First-principles data

When La2Ru2Al3 in C2/m is calculated with r2SCAN, the ε2 at 0.5 eV excluding the intraband (Drude) term is 59, the ε2 at 0.75 eV excluding the intraband (Drude) term is 42, the ε2 at 1 eV excluding the intraband (Drude) term is 39, the ε2 at 1.25 eV excluding the intraband (Drude) term is 33, the ε2 at 1.5 eV excluding the intraband (Drude) term is 27 and the ε2 at 2 eV excluding the intraband (Drude) term is 20.